Simulation summary

- Lu12Mg3Ni2 [I4/mmm]: DFT-r2SCAN magnetic moment 0.1 μ_B/atom